Relaxed structures from a DFT study of Mg on Ga's site near the interface of amorphous HfO2 on amorphous InGa3Zn2O8

They can include metastable forms and reference structures, such as a clean host or a free molecule. Learned potentials proposed many of the starting structures, and made any amorphous part.

A periodic cell (Ga59Hf80In20MgO320Zn40, charge -1), relaxed in HSE06:
520
Lattice="11 11 0 -11 11 0 0 0 25.96" pbc="T T T"
O -4.771 8.437 0.026
Ga 0.861 15.8 0.147
Ga 0.854 4.862 0.153
O 0.65 1.35 0.397
Mg 1.728 9.441 0.494
O 0.597 12.344 0.454
Ga -9.208 9.365 0.553
O 4.265 10.999 0.639
O 4.509 5.721 0.708
O -6.718 10.985 0.665
O 4.49 16.737 0.714
O -0.726 5.845 0.903
O 3.462 8.439 0.884
O -7.581 8.452 0.894
O -0.731 16.835 0.919
O 0.446 19.122 0.861
O 0.225 8.224 1.008
Zn -6.211 12.879 0.99
Zn 4.758 12.884 1.002
In -1.233 2.456 1.114
In -1.239 13.424 1.111
O -3.199 9.929 1.269
O 7.734 9.966 1.27
O 1.809 5.549 1.625
O 1.813 16.503 1.629
O -3.844 5.827 1.707
Zn -3.663 11.806 1.708
Zn 7.306 11.845 1.683
O -3.823 16.843 1.687
Zn -3.948 7.965 1.771
Zn 7.061 7.964 1.76
In 9.791 9.792 1.814
In -1.171 9.755 1.903
Ga 4.469 9.749 2.041
O -9.938 10.377 1.954
Ga -6.509 9.757 2.082
O 1.004 10.421 2.06
Ga -9.584 12.292 2.143
O -4.784 13.615 2.147
O 6.211 13.621 2.146
Zn -5.302 15.569 2.061
Zn 5.677 15.568 2.051
Ga 1.386 12.283 2.197
O -7.839 13.033 2.184
O 3.146 13.02 2.205
Ga 0.507 17.76 2.239
Ga 0.493 6.805 2.259
O -2.011 18.773 2.345
O 0.602 3.031 2.395
In 3.469 6.774 2.397
O -2.092 7.717 2.437
O 0.596 14.036 2.426
In 3.454 17.749 2.42
O -1.688 11.867 2.504
O 9.363 11.853 2.466
O -2.088 14.735 2.541
Ga -2.113 16.621 2.518
O -2.078 3.75 2.561
Ga -2.129 5.652 2.561
Zn 2.606 3.859 2.68
Zn 2.591 14.836 2.706
O -5.806 8.059 2.857
O 5.226 8.065 2.853
O 5.786 11.041 2.944
O -5.202 11.022 2.96
O 1.752 7.841 3.13
O 1.726 18.834 3.124
O 4.211 4.922 3.35
O 4.205 15.91 3.364
O -0.403 5.803 3.53
O -7.646 10.159 3.481
O 3.389 10.161 3.486
O -0.411 16.804 3.534
Zn -3.442 13.876 3.601
Zn 7.544 13.909 3.598
Ga -9.482 9.64 3.721
Ga 1.579 9.647 3.708
Zn -6.944 12.007 3.691
Zn 4.072 12.009 3.703
Ga 0.142 4.078 3.876
Ga 0.136 15.077 3.902
O -0.709 20.625 3.964
O -0.83 9.636 4.056
O -9.829 11.747 4.085
O 1.163 11.79 4.159
O -2.812 17.038 4.294
O -2.791 5.996 4.365
Ga 6.734 10.637 4.442
Ga -4.272 10.634 4.477
In -0.928 11.777 4.525
In 10.083 11.777 4.492
In -1.974 18.954 4.484
O 1.882 4.28 4.555
In -2.038 7.951 4.552
O 1.874 15.287 4.584
Ga -5.619 7.848 4.716
Ga 5.42 7.864 4.701
O -3.983 8.866 4.735
O 7.075 8.876 4.689
O 3.478 6.901 4.891
O 8.027 11.928 4.942
O 3.466 17.899 4.892
O -0.748 2.953 5.03
O -2.994 11.938 4.969
O -0.788 13.976 5.047
Ga 3.447 5.059 5.141
O 6.616 14.537 5.113
O -4.391 14.56 5.087
Ga 3.449 16.05 5.159
O -7.315 12.955 5.269
O 3.699 12.965 5.277
Ga -3.785 16.188 5.549
Ga -3.802 5.169 5.591
O 1.591 9.279 5.56
O 1.592 20.278 5.576
O -5.122 6.417 5.725
O 5.901 6.437 5.716
O -5.164 11.23 5.976
O 5.855 11.227 5.953
In -9.098 12.258 6.01
In 1.913 12.29 6.037
Ga 2.745 8.019 6.123
Ga 2.737 19.013 6.138
Zn -5.935 13.909 6.153
Zn 5.069 13.9 6.178
O 4.557 8.688 6.34
O -6.459 8.677 6.362
O -1.292 18.898 6.447
O -1.298 7.898 6.489
O -0.206 0.32 6.558
O -0.214 11.331 6.595
Zn -0.014 9.333 6.654
Ga 7.43 12.082 6.745
Zn -0.008 20.319 6.673
Ga -0.559 3.391 6.795
O 4.062 4.528 6.821
Ga -3.587 12.086 6.768
Ga -0.573 14.401 6.81
O 4.066 15.523 6.838
Ga -6.283 10.367 7.113
Ga 4.727 10.375 7.094
O 1.046 2.636 7.315
O -0.473 5.134 7.294
O -3.075 5.178 7.311
O 1.043 13.666 7.327
O -0.475 16.147 7.298
O -3.065 16.184 7.274
Zn -5.357 7.231 7.417
Zn 5.646 7.236 7.407
O -7.995 11.001 7.381
O 3.016 11.005 7.381
O -1.914 2.324 7.575
Ga -1.884 6.595 7.635
O -4.697 13.319 7.574
O -1.922 13.333 7.594
O 6.318 13.301 7.578
Ga -1.886 17.608 7.614
O 2.04 7.416 7.707
O 2.031 18.413 7.718
O -2.726 10.765 7.809
O 8.291 10.757 7.787
O -3.619 7.637 8.244
O 7.389 7.643 8.234
Ga 9.896 11.644 8.19
Ga -1.117 11.651 8.207
Zn 0.919 5.888 8.267
Zn 0.916 16.881 8.286
O -5.247 10.384 8.614
O 5.764 10.391 8.595
In -3.316 3.586 8.689
O 0.41 9.781 8.662
In -3.325 14.606 8.676
O 0.398 20.795 8.659
Ga 4.204 4.668 8.753
Ga 7.433 9.412 8.849
Ga 4.208 15.66 8.771
O -6.465 6.647 8.897
O 4.537 6.655 8.886
Ga -3.568 9.405 8.859
Ga -8.815 10.334 8.895
Ga 2.188 10.335 8.891
Zn 1.772 2.652 9.02
Zn 1.768 13.656 9.032
O -0.806 6.877 9.223
Zn -5.543 12.543 9.185
Zn 5.471 12.515 9.182
O -7.237 13.88 9.153
O 3.764 13.87 9.157
O -0.814 17.894 9.214
Ga 2.842 7.386 9.442
Ga 2.841 18.383 9.45
O 2.364 5.458 9.592
O -7.559 9.172 9.58
O 3.443 9.174 9.582
O -4.996 15.636 9.555
O 6.006 15.625 9.57
O 2.36 16.456 9.604
Ga -0.277 8.675 10.007
O -9.056 11.774 9.967
O 1.946 11.774 9.969
O -1.107 11.984 10.038
O 9.897 11.985 10.025
Ga -0.287 19.682 10.008
O -2.054 9.305 10.125
O 8.937 9.317 10.123
O 7.17 13.046 10.104
O -3.835 13.058 10.097
In -4.68 6.634 10.187
In 6.315 6.64 10.182
O -2.143 15.158 10.445
O -2.135 4.147 10.456
O -4.579 8.83 10.485
O 6.415 8.833 10.478
O 1.335 7.815 10.606
O 1.329 18.824 10.601
Ga -1.45 5.856 10.69
Ga -6.142 9.886 10.661
Ga 4.85 9.876 10.674
Ga -1.453 16.864 10.68
O 1.126 3.144 10.764
O -6.186 11.706 10.772
O 4.821 11.694 10.774
O 1.116 14.145 10.769
Ga -2.702 11.941 11.014
Ga 8.311 11.933 11.016
Zn -10.525 11.441 11.127
Zn 0.478 11.438 11.132
O -2.861 6.846 11.174
In -7.7 12.998 11.206
In 3.313 12.992 11.202
O -2.864 17.853 11.168
Ga 1.842 4.809 11.396
Ga 1.84 15.803 11.409
Zn -3.755 14.48 11.566
Zn 7.248 14.473 11.572
O 3.526 4.017 11.703
O -0.024 5.317 11.698
Ga -3.048 8.804 11.675
Ga 7.945 8.805 11.673
O 3.529 15.012 11.702
O -0.032 16.323 11.693
O 0.084 20.597 11.848
O -5.907 6.664 11.87
O 5.093 6.663 11.869
O 0.093 9.594 11.853
In -0.71 3.143 12.047
In -0.716 14.143 12.04
O -3.31 10.687 12.205
O 7.696 10.684 12.208
O -6.479 9.369 12.376
O 4.514 9.363 12.387
Ga 4.725 5.052 12.533
Ga 1.136 8.029 12.494
O -2.631 13.102 12.501
O 8.372 13.096 12.505
Ga 4.727 16.05 12.53
Ga 1.132 19.034 12.489
O -0.006 1.285 12.814
O 2.109 6.314 12.825
O 0 12.29 12.82
O 2.106 17.319 12.817
O -8.181 11.948 12.924
O 2.825 11.952 12.925
O -4.779 15.106 12.98
O 6.223 15.106 12.982
Zn -5.304 8.058 13.181
Zn 5.694 8.052 13.186
O 1.279 14.722 13.342
O 1.27 3.705 13.351
O -0.404 7.399 13.411
O -3.397 8.244 13.363
O 7.599 8.242 13.362
O -0.408 18.407 13.407
Zn -0.602 10.413 13.467
Zn 10.391 10.414 13.465
Zn -7.543 10.22 13.619
Zn 3.453 10.22 13.628
O -1.294 4.202 13.817
O -1.288 15.197 13.815
Hf 0.259 5.514 13.878
Hf 0.253 16.522 13.871
O 2.108 19.616 14.049
Hf 1.567 1.925 14.112
O 2.11 8.611 14.056
Hf -3.578 11.798 14.088
Hf 7.424 11.798 14.091
Hf 1.575 12.943 14.103
O 4.305 5.241 14.378
O 4.304 16.243 14.375
Zn -2.074 7.463 14.528
Zn -2.078 18.463 14.528
Hf 3.183 6.924 14.712
O -2.065 10.681 14.722
O 8.936 10.679 14.728
O -5.263 13.019 14.722
O 5.739 13.02 14.719
Hf 3.183 17.928 14.704
O -6.073 7.938 14.962
O 4.927 7.934 14.968
O -10.454 10.801 15.055
O 0.54 10.786 15.062
Hf -5.26 15.01 15.052
Hf 5.739 15.012 15.051
O -4.865 10.611 15.266
O 6.133 10.61 15.266
O -2.518 13.128 15.332
O 8.48 13.127 15.338
O 1.668 5.679 15.371
O 1.664 16.687 15.36
O -7.695 10.574 15.519
O 3.303 10.578 15.526
O -7.966 13.429 15.503
O 3.04 13.439 15.501
O -3.666 5.045 15.599
O -0.913 5.939 15.622
O -3.667 16.044 15.596
O -0.918 16.941 15.615
O 0.404 2.195 15.764
Hf -1.856 4.081 15.817
O 0.416 13.188 15.759
Hf -1.858 15.08 15.813
Hf -1.047 11.844 16.101
Hf 9.95 11.846 16.108
Hf -6.389 11.971 16.118
Hf 4.612 11.975 16.118
O -3.031 7.892 16.156
Hf -9.421 9.456 16.154
Hf 1.581 9.451 16.16
O -3.034 18.886 16.157
Hf -4.827 8.852 16.426
Hf 6.172 8.852 16.427
O 2.717 7.677 16.601
O 2.714 18.681 16.593
O 0.004 8.103 16.719
O 0.002 19.106 16.707
O -5.586 14.947 17.038
O 5.413 14.945 17.035
O -0.035 4.113 17.066
Hf 0.686 6.194 17.089
O -0.033 15.113 17.056
Hf 0.683 17.197 17.077
Hf 1.835 2.982 17.156
Hf 1.837 13.98 17.154
O -5.506 7.181 17.547
O -0.892 10.382 17.497
O 10.116 10.378 17.496
O 5.494 7.179 17.554
O -5.044 12.201 17.611
O 5.959 12.204 17.608
O -2.548 4.27 17.726
O -2.549 15.277 17.723
Hf -1.86 19.486 17.747
Hf -4.143 5.613 17.809
Hf -1.861 8.489 17.75
Hf -4.146 16.611 17.815
O -1.464 1.832 17.881
O -6.057 9.708 17.902
O -3.511 9.683 17.902
O 4.946 9.705 17.902
O 7.494 9.686 17.897
O -8.835 10.089 17.889
O 2.158 10.082 17.898
O -1.459 12.843 17.867
O -7.494 12.87 17.888
O 3.505 12.866 17.884
O 2.182 4.821 18.012
O 2.183 15.828 17.998
Hf -7.31 8.08 18.432
Hf 3.695 8.071 18.44
O 1.06 1.762 18.553
O 1.062 12.754 18.552
O -2.753 6.838 18.683
O -2.759 17.842 18.689
Hf -5.718 13.827 18.806
Hf 5.285 13.83 18.803
Hf -0.932 3.645 18.913
O -0.235 5.756 18.922
Hf -0.934 14.655 18.906
O -0.244 16.768 18.906
O 1.67 7.502 18.991
O 1.666 18.515 18.986
Hf -4.578 10.935 19.214
Hf 6.417 10.934 19.209
Hf -0.905 11.434 19.241
Hf 10.087 11.417 19.246
Hf -8.313 11.491 19.317
Hf 2.688 11.487 19.319
O -4.896 15.737 19.433
O 6.096 15.749 19.424
O -0.862 19.429 19.547
O -0.861 8.418 19.55
O 3.845 6.431 19.663
O 3.843 17.446 19.655
O -4.075 13.082 19.794
O 6.922 13.091 19.801
Hf 1.788 5.614 19.928
Hf 1.792 16.626 19.911
O -6.361 11.929 19.979
O 4.641 11.932 19.971
O -7.724 9.417 20.086
O 3.289 9.416 20.082
O -2.611 10.797 20.105
O 8.374 10.802 20.105
O -10.212 10.779 20.172
O 0.778 10.77 20.18
O 0.748 3.885 20.32
O -2.121 4.52 20.287
O 0.747 14.902 20.297
O -2.123 15.528 20.287
O -1.108 2.071 20.448
O -1.104 13.088 20.433
O -6.797 14.437 20.438
O 4.193 14.445 20.424
Hf -1.535 6.503 20.458
Hf 0.966 8.758 20.51
Hf -1.535 17.502 20.458
Hf 0.967 19.766 20.516
O 6.15 9.745 20.905
O -4.851 9.752 20.915
O -8.621 12.592 21.127
O 2.381 12.586 21.123
Hf 4.737 5.325 21.193
Hf 4.748 16.331 21.178
O 0.417 6.782 21.282
O -2.944 7.682 21.322
Hf -3.418 14.277 21.273
Hf 7.594 14.273 21.285
O 0.413 17.782 21.266
O -2.932 18.684 21.332
Hf 0.577 2.272 21.529
Hf 0.586 13.294 21.521
O 2.669 5.599 21.748
O 2.665 16.598 21.732
Hf -2.896 9.632 21.798
Hf 8.105 9.629 21.793
Hf -6.62 9.05 21.864
Hf 4.383 9.06 21.868
O -0.714 20.458 21.927
O -4.354 4.927 21.973
O -5.714 7.187 22.003
O 5.279 7.188 22.012
O -0.705 9.385 21.968
Hf -6.783 13.012 22.009
Hf 4.225 13.026 21.996
O -4.365 15.925 21.984
O 2.292 8.44 22.116
O 2.288 19.429 22.132
O -1.866 5.739 22.504
O -6.752 10.965 22.526
O 4.268 10.978 22.512
O -4.774 13.159 22.501
O 6.232 13.168 22.512
O -1.865 16.731 22.526
O -2.288 2.804 22.907
O -2.294 13.792 22.882
O -6.758 14.969 22.901
O 4.268 15.008 22.881
Hf -3.766 6.693 22.959
Hf -3.775 17.692 22.967
O 0.499 3.457 23.119
Hf 1.653 6.785 23.084
O 0.541 14.46 23.116
Hf 1.633 17.757 23.068
O 0.435 0.93 23.235
O 0.329 11.978 23.189
O -3.867 8.736 23.448
O 7.108 8.75 23.432
O -2.347 10.774 23.433
O 8.682 10.733 23.473
Hf -0.31 10.151 23.728
Hf -0.323 21.139 23.736
Hf -1.312 4.351 23.829
Hf -1.281 15.3 23.807
O -6.752 8.917 24.007
O 4.199 8.95 24.02
O -7.823 12.705 24.023
O 3.236 12.791 23.96
O 0.36 19.198 23.976
O 0.54 8.278 24.135
O 3.109 6.35 24.4
Hf -3.887 13.216 24.402
Hf 7.102 13.236 24.42
O 3.09 17.336 24.404
O 0.295 5.809 24.468
O -5.208 5.982 24.467
O 5.787 5.977 24.462
Hf 3.902 10.904 24.539
O 0.3 16.777 24.496
Hf -7.057 10.856 24.561
Hf 1.283 2.171 24.674
O -4.916 11.322 24.698
O 6.118 11.341 24.713
Hf 1.304 13.028 24.686
Hf 4.153 4.493 24.79
O -2.559 6.741 24.756
Hf 4.111 15.459 24.773
O -2.597 17.775 24.767
O 1.886 10.642 24.864
O -2.974 4.007 24.971
O -9.077 10.308 24.962
O -2.959 14.985 24.961
Hf -3.485 9.936 25.109
Hf 7.497 9.928 25.111
Hf -6.379 7.448 25.344
Hf -0.791 7.382 25.402
Hf 4.603 7.487 25.358
O -1.422 9.412 25.358
O -5.564 14.011 25.401
O 5.426 14.026 25.419
Hf -0.811 18.347 25.381
O -0.324 3.495 25.512
O 2.325 3.83 25.456
O -0.326 14.449 25.498
O 2.319 14.758 25.467
O -1.384 20.429 25.475
Zn -3.757 5.538 25.797
Zn -3.764 16.513 25.777
O -2.787 12.342 25.894
O 8.236 12.396 25.909
O 6.258 8.416 25.957
